First-principles data

Q: What does DD-PBE0 on HSE06 geometries give for Sb on Ga's site in β-Ga2O3 (C2/m) (charge +1, spin 1/2, on the Ga site with 6 O at a mean 2.00 Å, about Cs symmetry, nucleus: Ga with 4 O at 1.82 to 1.86 Å, 3.37 Å from the atom with the most spin, mean of 2 alike) (remark: this charge is never the stable one)?
A: The ⁶⁹Ga quadrupole coupling constant is 17.2 MHz and the spin density integrated over the atom's Voronoi cell is 0.005 electrons.

Q: What does HSE06 give for the As–Ca complex (AsN–CaGa) in α-GaN (charge 0, spin 1/2, about C3v symmetry, nucleus: Ga with 4 N at 1.92 to 2.02 Å, 5.06 Å from the atom with the most spin, mean of 3 alike)?
A: The ⁶⁹Ga quadrupole coupling constant is 16.2 MHz, the EFG asymmetry parameter η is 0.38, the spin density integrated over the atom's Voronoi cell is 0.001 electrons, the p-orbital spin population in the atom's PAW sphere is 0.001 electrons and the d-orbital spin population in the atom's PAW sphere is 0.001 electrons.